rhombohedral Cu<sub>3</sub>Si<sub>2</sub> (R-3m, rhombohedral), (10-11) surface, 9.3 Å film by N12 (remark: doubtful: it includes the strain energy of another functional's geometry) -> surface energy 1.46 J/m2
hexagonal AlNiGd (P-62m, hexagonal) by v2-sregTM -> magnetic moment 2.42 μB/atom
NaMnSi2O6 (C2/c), Sn substituting for Mn, 1 in 4 by r2SCAN (remark: doubtful: the cell isn't fully relaxed) -> net spin moment of the cell 13 μB, largest spin moment on one atom 4.131 μB
orthorhombic IrV<sub>5</sub> (Cmmm, orthorhombic), (010) surface, 18.7 Å film by PBEsol -> work function 4.77 eV
tetragonal Ni<sub>4</sub>Co (I4/m, tetragonal), (001) surface, 6.9 Å film by EAM (force field) -> surface energy 1.92 J/m2
tetragonal AlAg<sub>2</sub>BO<sub>4</sub> (I-4, tetragonal) by PBEsol -> calculated widest gap near the Fermi level 0.769 eV, calculated gap between filled and empty levels 0.769 eV
monoclinic Al<sub>5</sub>Cu<sub>2</sub>Co<sub>2</sub>Ir (C2/m, monoclinic), (010) surface, 6.0 Å film by r2SCAN -> work function 4.71 eV
monoclinic Cr<sub>2</sub>CuCoO<sub>8</sub> (C2/m, monoclinic) by HSE06 -> calculated band gap 1.06 eV
rhombohedral CaB<sub>2</sub>NbO<sub>6</sub> (R-3, rhombohedral), neutral niobium vacancy, 40-atom cell by SCAN -> density of states within about 0.4 eV of the Fermi level 0.282 states/eV per atom
monoclinic Pb<sub>7</sub>SSe<sub>5</sub>Te (Cm, monoclinic), neutral selenium vacancy (site 2 of 5), 42-atom cell, from the pure elements by HSE06 (remark: doubtful: it includes the strain energy of another functional's geometry) -> formation energy 2.43 eV
tetragonal ZnAu<sub>6</sub>Nb (P4/mmm, tetragonal) by PBEsol+DMFT -> largest lasting moment of a d shell in the paramagnet 0.794 μB, largest instantaneous moment of a d shell 1.976 μB, mass enhancement of the quasiparticles 1.323
YNiGa2 (Cmcm) by PBEsol+DMFT -> largest lasting moment of a d shell in the paramagnet 0.034 μB, largest instantaneous moment of a d shell 1.010 μB, mass enhancement of the quasiparticles 1.073
Pd<sub>2</sub>PtCo<sub>3</sub>, film, in (100) orientation,, about 11 Å thick (on the ordered crystal's own axes), with Ir for the outermost Pd by PBEsol+DMFT -> largest lasting moment of a d shell in the paramagnet 1.556 μB, largest instantaneous moment of a d shell 1.877 μB, mass enhancement of the quasiparticles 3.828
monoclinic YBa<sub>2</sub>S<sub>3</sub> (C2/m, monoclinic), (010) surface, 18.9 Å film by HSE06 (remark: doubtful: it includes the strain energy of another functional's geometry) -> surface energy 0.89 J/m2
monoclinic Zn<sub>8</sub>CuHf<sub>3</sub> (Cm, monoclinic), neutral zinc vacancy (site 4 of 4), 36-atom cell by BEEF-vdW -> density of states within about 0.4 eV of the Fermi level 0.610 states/eV per atom
tetragonal ordered Rb<sub>0.8</sub>K<sub>0.2</sub>F (I4/m, tetragonal), (001) surface, 11.1 Å film by r2SCAN -> electron affinity 0.30 eV
cubic La<sub>2</sub>SrO<sub>4</sub> (Fd-3m, cubic) by HSE06 -> calculated widest gap near the Fermi level 5.158 eV, calculated gap between filled and empty levels 5.158 eV
cubic In<sub>2</sub>Y<sub>6</sub>CO (Fm-3m, cubic), neutral yttrium vacancy, 30-atom cell by vdW-DF2 -> density of states within about 0.4 eV of the Fermi level 0.403 states/eV per atom
B19 PtNb, (100) surface, 11.5 Å film by GAM -> density of states within about 0.2 eV of the Fermi level 1.029 states/eV per atom
SrCl4 (P-1), (100) surface, 10.2 Å film by r2SCAN -> ionization potential 7.62 eV
orthorhombic MoTi<sub>3</sub>Si<sub>4</sub> (Cmc2<sub>1</sub>, orthorhombic), germanium on the silicon site (site 3 of 3), 12.5% Ge by mBEEF -> density of states within about 0.4 eV of the Fermi level 0.560 states/eV per atom
tetragonal Sc<sub>10</sub>Ge<sub>4</sub>N<sub>3</sub> (I4/mmm, tetragonal), fluorine on the nitrogen site (site 1 of 2), 1 in 6 by PBEsol -> substitution energy 0.73 eV
tetragonal Ag<sub>4</sub>Sr<sub>4</sub>TeS<sub>3</sub>Br<sub>4</sub> (I4mm, tetragonal) by r2SCAN -> volume 26.0 Å³/atom
rhombohedral BiSn<sub>3</sub>LiTe<sub>5</sub> (R3m, rhombohedral), (11-20) surface, 8.8 Å film by rev-vdW-DF2 -> calculated band gap 0.65 eV